A surface Al atom (bonded to 4 O, and to O of the adsorbate; 1.7 Å below the adsorbate-free surface's top heavy atom) beside intact adsorbed Hf(OtBu)4 on amorphous Al2O3 surface with OH at an areal density of 7.2 nm⁻² (at a coverage of 0.45/nm²) was studied in HSE06 ΔSCF on r2SCAN+rVV10 geometries (remark: its lab check passed, but had no case like this; one small patch, and a learned potential made the glass; the surface is metastable, as it has a lower form; partly dissociated, with a bond stretched by over 18%; a bond of the surface opens), where its EB(Al 2p3/2) − EB(substrate Al 2p3/2) equals 0.43 eV.